Simulation summary

Zn5SeTe4 in R3m by PBEsol -> elastic-constant Debye temperature T_D 231.7 K
CuAgBi2O4 in C2/m by LDA -> elastic-constant Debye temperature T_D 204.2 K
ordered K₁.₅Na₀.₅N₂Br in Cm, No. 8 by PBEsol -> elastic-constant Debye temperature T_D 216.1 K
sodium metaborate in C2/c, No. 15 by rVV10 -> elastic-constant Debye temperature T_D 491.5 K
Al2Ga2P2BiSb in Pmm2 by HISS -> elastic-constant Debye temperature T_D 336.8 K
BaBi₂OSr₃ in Immm, No. 71 by MACE-MPA-0 (machine-learned potential) -> elastic-constant Debye temperature T_D 196.4 K
Al₄CuPdY₂ in Amm2, No. 38 by PBEsol -> elastic-constant Debye temperature T_D 425.6 K
InGa3N3As in Cm by GFN1-xTB (tight binding) -> elastic-constant Debye temperature T_D 328.2 K